First-principles data

monoclinic Ir5NiGe4 (space group #6)
functional: HSE
computed band gap: 0.00 eV